First-principles data

* VS [#187], (112̄0) slab, t_film = 6.2 Å: PBEsol+SOC surface energy 1.57 J/m²
* SrTa₂O₆ [#12], (010) slab, t_film = 5.8 Å: HSE06 surface energy 0.94 J/m²
* MnP-type IrSi [#62], (010) slab, t_film = 8.1 Å: r2SCAN surface energy 2.06 J/m²
* Au₃In₃Sn₂ [#25], (110) slab, t_film = 4.8 Å: HSE06 (remark: doubtful: it includes the strain energy of another functional's geometry) surface energy 0.43 J/m²